Compound	System	Method	Remark	Result
HfH(NH2)CpCl adsorbed on Hf/N-terminated HfN(100)	-	rev-vdW-DF2	this method missed its lab check	formation energy w.r.t. Hf(s) + CH4(g) + HCl(g) + NH3(g) + H2(g) -0.90 eV
H_i near the SiO2/Si(001) interface in model 2	7.0 Å into the Si from interface 2, bonded to 2 Si when charged +1 and to 1 Si when charged -1, Fermi level set to the Si valence-band maximum, relative to H2 molecules	r2SCAN	one site in one model; not checked against measurements	formation energy (q = +1) 1.03 eV; formation energy (q = 0) 1.58 eV
SiH2Cl on Ni/Si-terminated NiSi(111) + 1.3 iPr-amd/nm² precoverage	1.54 nm² cell, iPr-amd: N,N'-diisopropylacetamidinate	rev-vdW-DF2	this method missed its lab check on clean surfaces	formation energy w.r.t. SiH4(g) + HCl(g) + H2(g) -1.68 eV
AlH(CH3) adsorbed on Al-terminated RuAl(100) precovered with 2.5 Me-amd per nm²	1.61 nm² cell, Me-amd: N,N'-dimethylacetamidinate	RPBE//rev-vdW-DF2	the same calculation in rev-vdW-DF2 missed its lab check on clean surfaces	formation energy from bulk Al and gaseous CH4 1.04 eV
adsorbed CH3NH on θ-CuAl2(101) with mixed Al/Cu termination	-	r2SCAN+rVV10//rev-vdW-DF2	the same calculation in rev-vdW-DF2 missed its lab check	formation energy w.r.t. CH4(g) + NH3(g) + H2(g) -0.11 eV
NH2 adsorbed on the (211) face of iridium already covered with 1.6 cyclopentadienyl ligands per square nanometer	cell cross-section 1.82 nm^2	RPBE//rev-vdW-DF2	the same calculation in rev-vdW-DF2 missed its lab check on clean surfaces	formation energy (reference species: NH3(g), H2(g)) -0.61 eV
NH adsorbed on Al/Cu-terminated η2-CuAl(001) (axes b < c < a)	-	RPBE//rev-vdW-DF2	the same calculation in rev-vdW-DF2 missed its lab check	formation energy (reference species: NH3(g), H2(g)) 0.03 eV
Ga_Hf point defect close to the interface of amorphous HfO2 on amorphous In3GaZn2O8	2.0 Å into the amorphous HfO2 from interface 2, at a site bonded to 7 O, Fermi level at the VBM of amorphous In3GaZn2O8, against α-Ga and hcp Hf	HSE06	one site in one model; a hybrid's energy for a metal is a doubtful reference; not checked against measurements	formation energy (q = +1) 5.86 eV; formation energy (q = 0) 7.72 eV; formation energy (q = -1) 8.55 eV
interstitial Na near the interface of HfO2/SiO2 on Si(001) (model 2)	2.8 Å into the amorphous SiO2 from interface 3, the second interface of SiO2 with HfO2, bonded to 2 O at charge +1, Fermi level at the VBM of Si, against bcc Na	HISS	one site in one model; a hybrid's energy for a metal is a doubtful reference; not checked against measurements	formation energy (q = +1) -2.51 eV
O_i defect in amorphous In-Ga oxide, cation ratio In:Ga = 1:1	at a site where it rests at charge 0 as a peroxide ion, with O bonded to Ga at 1.89 Å, In at 2.21 Å, and O bonded to In at 2.15 Å, Ga at 2.27 Å, In at 2.37 Å, Fermi level at the conduction band minimum, against ½O2	HISS	a learned potential made the glass; not checked against measurements, and a related check on crystals missed; one site in one model	defect formation energy, q = -2 -1.94 eV
SiH3 adsorbed on Co/Si-terminated CoSi(100) precovered with 1.9 (Cp) per nm²	1.56 nm² cell	r2SCAN+rVV10//rev-vdW-DF2	the same calculation in rev-vdW-DF2 missed its lab check on clean surfaces; the slab's lower magnetic state isn't used	formation energy (reference species: SiH4(g), H2(g)) -1.50 eV
interstitial H near the interface of SiO2 on relaxed Si0.25Ge0.75(001)	5.7 Å into the amorphous SiO2 from interface 2, bonded to 1 O at charge +1, bonded to 1 Si at charge -1, Fermi level at the VBM of Si0.25Ge0.75, against H2 molecules	HSE06	one site in one model; not checked against measurements	formation energy (q = +1) 1.55 eV; formation energy (q = 0) 2.39 eV
oxygen vacancy near the a-Al2O3/a-SiO2 interface	d = 0.5 Å from interface 1 into a-SiO2, first shell 1 Al / 1 Si, E_F = E_V (a-Al2O3), μ ref. O2 molecule	r2SCAN	one site in one model; a lower state of another sort isn't counted; not checked against measurements	formation energy (q = +2) 3.07 eV
BH2 on I-precovered Mo(321) (6.3 I/nm²)	cell cross-section 1.11 nm^2	optB88-vdW//rev-vdW-DF2	the same calculation in rev-vdW-DF2 missed its lab check on clean surfaces	formation energy (reference species: BH3(g), H2(g)) -1.88 eV; E_ads − E_ads(clean surface), positive if weaker 0.66 eV
one F atom replacing one O atom in amorphous Ga-Zn oxide (Ga:Zn atomic ratio 1:1)	O site, d(O–Ga) = 1.86, 1.87 Å and d(O–Zn) = 1.93 Å in the pristine structure, E_F = E_CBM, chemical potentials from ½F2 and ½O2	DD-PBE0	a learned potential made the glass; not checked against measurements; one site in one model; includes a lasting rearrangement of the glass	defect formation energy, q = -1 -0.99 eV
Co(CO)(NO) adsorbed on the O-precovered (11.0 nm⁻²), Al/Co-terminated CoAl(110) surface	cell cross-section 0.91 nm^2	RPBE//rev-vdW-DF2	the same calculation in rev-vdW-DF2 missed its lab check on clean surfaces; the surface itself rearranges	formation energy w.r.t. Co(s) + CH4(g) + H2O(g) + NH3(g) + H2(g) 4.86 eV